First-principles data

Formula & Case & Theory & Remark & Si 2p XPS chemical shift from the mean binding energy inside the defect-free silicon [eV] \\
\hline
HfO2-on-SiO2 dielectric stack on the (110) surface of silicon & Si atom (bonded to 3 O at 1.62 to 1.64 Å and 1 Si at 2.31 Å; 1.3 Å from the defect's centre; 2.1 Å into the amorphous SiO2 from the Si/SiO2 interface at the channel's upper face) at an O vacancy (charge 0; 2.5 Å into the amorphous SiO2 from the Si/SiO2 interface at the channel's upper face) in a stack & HSE06 ΔSCF & atoms' shifts narrowly missed their lab check; one small model of the interface; the frozen core made Si's shifts 12% too large in test molecules; includes this model's interface dipole & 2.72 \\